trigonal ordered In0.5Ga0.5N (P3m1) by PET-OMat-S (machine-learned potential) -> average volume per atom 14 Å³ per atom
tetragonal Li2SrTa2Te7 (I4/mmm) by PBEsol -> average volume per atom 27 Å³ per atom
monoclinic PtNi6 (C2/m), FM by LDA -> average volume per atom 11 Å³ per atom
orthorhombic Cr2AsBr2I (Pmm2) by rev-vdW-DF2 -> average volume per atom 25 Å³ per atom